[DFT-HSE06] orthorhombic In5NP4 [#44]: calculated band gap = 0.36 eV
[PBEsol+SOC] CsCl-type FeCo: calculated band gap = 0.00 eV [experiment: FeCo (phase not stated): band gap 0 eV (metallic, no gap)]